Simulation summary

triclinic AuZrF<sub>6</sub> (space group P-1) by r2SCAN+rVV10 -> hole mass 3° off the c-axis 16 m₀
AsCsO₆W (space group Ima2) by r2SCAN -> hole mass along the b-axis 2.1 m₀, hole mass along the a-axis 3.2 m₀, m<sub>h</sub>* (∥ c) 3.5 m₀
monoclinic Na<sub>2</sub>SrPuBr<sub>8</sub> (space group P2/m) by r2SCAN+rVV10 -> hole effective mass along a direction 11° from [101] 2.4 m₀, hole effective mass along a direction 10° from [10−1] 14 m₀
alpha-K<sub>2</sub>Te<sub>2</sub> by r2SCAN+rVV10 -> m<sub>h</sub> (∥ ab) 2.1 m₀, m<sub>h</sub>* (∥ c) 0.63 m₀
rhombohedral Rb<sub>2</sub>Na<sub>2</sub>CdP<sub>2</sub> (space group R-3m) by r2SCAN+rVV10 -> m<sub>h</sub> (∥ ab) 2.9 m₀, m<sub>h</sub>* (∥ c) 1.8 m₀
BiNiO3 (space group P-1) by r2SCAN+U -> effective hole mass along a direction 32° from the a axis 3.1 m₀, hole mass 32° off the c-axis 3.5 m₀, effective mass of holes at 16° to the ac-plane normal 3.9 m₀
triclinic TaAsO<sub>4</sub> (space group P-1) by r2SCAN -> hole effective mass along a direction 11° from [101] 1.4 m₀, hole effective mass along a direction 17° from [10−1] 2.7 m₀, effective mass of holes at 14° to the ac-plane normal 7.8 m₀
monoclinic KAgScBr<sub>6</sub> (space group C2) by r2SCAN+rVV10 -> hole mass along the b-axis 3.3 m₀, hole effective mass at 12° from the normal to the ab plane 12 m₀, effective hole mass along a direction 12° from the a axis 34 m₀
K2NaVS4 (space group Pmn21) by r2SCAN+rVV10 -> m<sub>h</sub>* (∥ c) 1.0 m₀, hole mass along the a-axis 3.5 m₀, hole mass along the b-axis 6.7 m₀
tetragonal CsLiMnSe<sub>2</sub> (space group I-4m2) by r2SCAN+rVV10 -> m<sub>h</sub> (∥ ab) 1.4 m₀, m<sub>h</sub>* (∥ c) 0.81 m₀
orthorhombic Ba<sub>2</sub>Pu<sub>2</sub>O<sub>7</sub> (space group Imma) by r2SCAN -> hole mass along the b-axis 6.7 m₀, m<sub>h</sub>* (∥ c) 7.5 m₀, hole mass along the a-axis 13 m₀
hexagonal SrTe (space group P6<sub>3</sub>/mmc) by r2SCAN+rVV10 -> m<sub>h</sub> (∥ ab) 0.55 m₀, m<sub>h</sub>* (∥ c) 0.74 m₀